DFT results

the study of a defect (r²SCAN, against HSE06's band edges) gives the hydrogen interstitial in DyZnAsO [R-3m] a mid-gap defect formation energy in the most favourable chemical-potential limit of 0.36 eV. the study of a defect (r²SCAN+rVV10, against HSE06's band edges, with one trapped carrier's self-interaction removed) predicts that nitrogen substituting for selenium in MgInAl<sub>2</sub>AsSe<sub>4</sub> [P1] has a mid-gap defect formation energy in the most favourable chemical-potential limit of 1.91 eV. the study of a defect (r²SCAN+rVV10, against HSE06's band edges) gives antimony substituting for tellurium in silicon ditelluride (SiTe<sub>2</sub>) [I-42d] a mid-gap defect formation energy in the most favourable chemical-potential limit of 1.51 eV. the study of a defect (r²SCAN+rVV10, against HSE06's band edges) predicts that nitrogen substituting for oxygen in SiOSe<sub>3</sub> [P3<sub>1</sub>] has a mid-gap defect formation energy in the most favourable chemical-potential limit of 1.56 eV. the study of a defect (r²SCAN, against HSE06's band edges) predicts that nickel substituting for titanium in ZnGaAlTiN<sub>4</sub> [Pc] has a mid-gap defect formation energy in the most favourable chemical-potential limit of 3.34 eV. the study of a defect (r²SCAN, against HSE06's band edges) predicts that nitrogen substituting for oxygen in double perovskite strontium aluminum tantalate has a mid-gap defect formation energy in the most favourable chemical-potential limit of 1.18 eV. the study of a defect (r²SCAN, against HSE06's band edges) predicts that iron substituting for aluminum in CuZnAl<sub>2</sub>Si<sub>3</sub>BN<sub>8</sub> [P-4] has a mid-gap defect formation energy in the most favourable chemical-potential limit of 0.30 eV. the study of a defect (r²SCAN+rVV10, against HSE06's band edges) predicts that the hydrogen interstitial in Al<sub>2</sub>SbAs [Pmm2] has a mid-gap defect formation energy in the most favourable chemical-potential limit of 1.21 eV. the study of a defect (r²SCAN, against HSE06's band edges) predicts that N on O's site in LaAg3O6 [P21/m] has a mid-gap defect formation energy in the most favourable chemical-potential limit of 2.77 eV. the study of a defect (r²SCAN+rVV10, against HSE06's band edges) gives silicon substituting for phosphorus in InAlP<sub>2</sub> [I-42d] a mid-gap defect formation energy in the most favourable chemical-potential limit of 1.36 eV. the study of a defect (r²SCAN+rVV10, against HSE06's band edges) gives As on Se's site in NaLaSe2 [R-3m] a mid-gap defect formation energy in the most favourable chemical-potential limit of 0.96 eV. the study of a defect (r²SCAN, against HSE06's band edges) predicts that tellurium substituting for iodine in Li<sub>2</sub>CuI<sub>3</sub> [Cmc2<sub>1</sub>] has a mid-gap defect formation energy in the most favourable chemical-potential limit of 0.69 eV. the study of a defect (r²SCAN, against HSE06's band edges, with one trapped carrier's self-interaction removed) predicts that silicon substituting for vanadium in tetragonal scheelite bismuth vanadium tetraoxide has a mid-gap defect formation energy in the most favourable chemical-potential limit of 0.49 eV. the study of a defect (r²SCAN, against HSE06's band edges) predicts that the hydrogen interstitial in tristrontium aluminate (Sr<sub>3</sub>Al<sub>2</sub>O<sub>6</sub>) [I4/mmm] has a mid-gap defect formation energy in the most favourable chemical-potential limit of 0.80 eV. the study of a defect (r²SCAN, against HSE06's band edges) gives interstitial H in KGeBr3 [Pnma] a mid-gap defect formation energy in the most favourable chemical-potential limit of 0.48 eV. the study of a defect (r²SCAN, against HSE06's band edges) gives the hydrogen interstitial in Be<sub>2</sub>PoTe [P-4m2] a mid-gap defect formation energy in the most favourable chemical-potential limit of 1.69 eV. the study of a defect (r²SCAN, against HSE06's band edges) gives arsenic substituting for tellurium in CdZnTe<sub>2</sub> [R3m] a mid-gap defect formation energy in the most favourable chemical-potential limit of 0.31 eV. the study of a defect (r²SCAN, against HSE06's band edges) predicts that interstitial H in NiB32As32 [P-43m] has a mid-gap defect formation energy in the most favourable chemical-potential limit of 2.13 eV. the study of a defect (r²SCAN, against HSE06's band edges) predicts that the fluorine interstitial in Al<sub>2</sub>Si<sub>2</sub>O<sub>7</sub> [P2<sub>1</sub>/c] has a mid-gap defect formation energy in the most favourable chemical-potential limit of 3.10 eV and an interstitial incorporation energy of fluorine from its elemental phase, with the Fermi level at the centre of the band gap of -0.05 eV. the study of a defect (r²SCAN+rVV10, against HSE06's band edges) predicts that the hydrogen interstitial in Be<sub>4</sub>Sb<sub>2</sub>Te<sub>3</sub> [I4<sub>1</sub>/amd] has a mid-gap defect formation energy in the most favourable chemical-potential limit of 1.55 eV. the study of a defect (r²SCAN, against HSE06's band edges) gives interstitial H in Cu2ZnSiTe4 [Pc] a mid-gap defect formation energy in the most favourable chemical-potential limit of 1.45 eV. the study of a defect (r²SCAN+rVV10, against HSE06's band edges) predicts that chlorine substituting for selenium in Bi<sub>4</sub>As<sub>2</sub>Se<sub>3</sub> [P-3m1] has a mid-gap defect formation energy in the most favourable chemical-potential limit of -0.16 eV. the study of a defect (r²SCAN+rVV10, against HSE06's band edges, with one trapped carrier's self-interaction removed) gives sodium substituting for cadmium in MgCd<sub>4</sub>Te<sub>5</sub> [I-4m2] a mid-gap defect formation energy in the most favourable chemical-potential limit of 0.52 eV. the study of a defect (r²SCAN+rVV10, against HSE06's band edges) gives the hydrogen interstitial in Ga<sub>5</sub>As<sub>3</sub>S<sub>3</sub> [Pmm2] a mid-gap defect formation energy in the most favourable chemical-potential limit of 0.89 eV.